Calculated properties

A two-dimensional crystal of V2ClF2Br3 was studied in r2SCAN+rVV10, where its largest local spin magnetic moment μ_spin equals 1.558 μB.
Within PBEsol+D3, CaCdF4 (space group Pmmn) is found to have a computed min. direct gap of 4.293 eV.
Within PW91, Zn_In in InAlO3 (space group R3c) (site fraction 1/8) (remark: doubtful: the moment doesn't fit the electron count, so bands are partly filled on this k-mesh) is found to have a total magnetic moment per cell of 0.718 μB and a largest local spin magnetic moment μ_spin of 0.068 μB.
Sn_I (q = 0) in Sn6As3I2Cl (space group C2/m) (36-atom supercell) was studied in PBE, where its density of states within about 0.4 eV of the Fermi energy equals 0.263 states/eV per atom.
N_C (site 3 of 5) in Hf7ZrC8 (space group C2/m) (N doping level: 12.5%) was studied in PBEsol, where its density of states within about 0.4 eV of the Fermi energy equals 0.154 states/eV per atom.
Vac_La (q = 0) (site 2 of 2) in SrLa2P2Cl2 (space group Cc) (28-atom supercell, referenced to the pure elements) was studied in WC (remark: doubtful: it includes the strain energy of another functional's geometry), where its defect formation enthalpy ΔH_f equals 4.02 eV.
Within LDA, As_S (q = 0) in Ag3AsS4 (silver tetrathioarsenate) (space group P-43m) (32-atom supercell) (remark: doubtful) is found to have a density of states within about 0.4 eV of the Fermi energy of 0.254 states/eV per atom.
SrCaAu4O8 (space group I-4) was studied in PBEsol, where its density ρ equals 9.290 g cm⁻³, its mean nearest-neighbor separation equals 2.072 Å, its cell parameter a equals 6.079 Å, its unit-cell edge length c equals 10.10 Å, its mean Sr–neighbor distance (8 nearest neighbors) equals 2.587 Å and its mean Ca–neighbor distance (8 nearest neighbors) equals 2.507 Å.
A two-dimensional crystal of Mg3ICl5 (space group P31m) (1L nanosheet) was studied in r2SCAN+rVV10, where its CBM depth below vacuum equals 1.71 eV.
Within PBEsol, Ag_Au in AuIn2 (space group Fm-3m) (Ag doping level: 25%) is found to have a density of states within about 0.4 eV of the Fermi energy of 0.326 states/eV per atom.
A two-dimensional crystal of AlIn3Se4 was studied in HSE06 (remark: doubtful), where its CBM depth below vacuum equals 3.46 eV.
Within PBE, a thin film exposing the (111) face of La3In (thickness t ≈ 9 Å) is found to have a density of states within about 0.2 eV of the Fermi energy of 1.393 states/eV per atom.
The (001) surface of lacunar spinel GaTa4Se8 (slab thickness = 10.3 Å) was studied in PBEsol, where its mean nearest-neighbor separation equals 2.484 Å, its film thickness (nucleus to nucleus) equals 8.175 Å and its shortest interatomic distance d_min equals 2.437 Å.
A sheet of rhombohedral Sb2Te3 (space group R-3m) (1 layer) was studied in PBE+D3(BJ), where its VBM depth below vacuum equals 4.89 eV.
As_S (site 1 of 5) in a sheet of Hf2Zr3S10 (As doping level: 5%) was studied in r2SCAN, where its work function φ equals 6.32 eV.
Experiment gives Si3N4 (amorphous) a band gap of 5.0 eV (approximate value). Within GFN1-xTB (tight binding), willemite-II trisilicon tetranitride is found to have a computed largest spacing between adjacent energy levels near the Fermi level of 4.601 eV and a computed gap between the highest occupied and lowest unoccupied levels of 4.601 eV.
The (001) surface of HfSnO4 (space group P2/c) (slab thickness = 7.9 Å) was studied in MACE-MPA-0 (machine-learned potential), where its surface energy σ equals 1.20 J m⁻².
hexagonal close-packed elemental magnesium was studied in LAK, where its density of states within about 0.4 eV of the Fermi energy equals 0.335 states/eV per atom.
Within PBEsol, the (010) surface of AlBN2 (space group Pmc21) (10.0 Å film) is found to have a VBM depth below vacuum of 5.28 eV.
Within PET-OMat-S (machine-learned potential), Co2GeSi (space group P21) is found to have a volume of 11.7 Å³ per atom.
Within PBE, the (101) surface of CoNiSi4 (space group P4/mmm) (slab thickness = 12.3 Å) is found to have a work function φ of 4.99 eV.
The (10-10) surface of MgZnSe2 (space group P63mc) (slab thickness = 3.6 Å) was studied in PBE, where its VBM depth below vacuum equals 5.96 eV.
A two-dimensional crystal of monoclinic germanium monophosphide (2L) was studied in rev-vdW-DF2, where its CBM depth below vacuum equals 4.40 eV.
Y6Tl2SiC (space group Fm-3m) was studied in PBEsol (remark: doubtful), where its arithmetic mean of the Voigt and Reuss shear moduli equals 46.92 GPa, its VRH-averaged elastic modulus E equals 113.8 GPa, its Poisson's ratio (Hill) equals 0.213, its longitudinal sound velocity v_l (polycrystalline) equals 4.540 km s⁻¹, its polycrystalline transverse sound velocity equals 2.741 km s⁻¹ and its Debye temperature Θ_D from the average sound velocity equals 304.1 K.
Within MACE-MPA-0 (machine-learned potential), the (111) surface of Cs2SnI6 (space group Fm-3m) (20.0 Å film) is found to have a surface energy σ of 0.04 J m⁻².
Experimentally, CoSi2 (Fm-3m) has a formation enthalpy of -24.6 kcal/mol, or -0.356 eV/atom (298 K). Within MACE-MPA-0 (machine-learned potential), CaF2-type cobalt disilicide is found to have a formation energy of -0.49 eV atom⁻¹.
Bi substituting for Si in CoNi3Si8 (space group Pm-3m) (1 in 16) was studied in PBEsol, where its density of states within about 0.4 eV of the Fermi energy equals 0.280 states/eV per atom.
Rh2CoNiTi2Al2 (space group Cmmm) was studied in PET-OMat-S (machine-learned potential), where its K_0 equals 170 GPa.
Within PBEsol, a thin film exposing the (11-20) face of AsP (approximately 9 Å thick, with Ge on the outermost As sites) is found to have a mean nearest-neighbor separation of 2.388 Å, a thickness t measured between outermost atomic centres of 7.088 Å and a distance from a substituent to the closest unsubstituted atom of the slab of 2.421 Å.
The (001) surface of Au (gold) (slab thickness = 8.2 Å) was studied in PBEsol, where its mean nearest-neighbor separation equals 2.858 Å, its film thickness (nucleus to nucleus) equals 6.043 Å and its shortest interatomic distance d_min equals 2.858 Å.
The (11-20) surface of TiAl (space group P-6m2) (5.8 Å film) was studied in MEAM (force field), where its surface energy σ equals 1.80 J m⁻².
The (001) surface of rock-salt YN (space group Fm-3m) (9.8 Å film) was studied in PBEsol (remark: doubtful: it includes the strain energy of another functional's geometry), where its surface energy σ equals 1.14 J m⁻².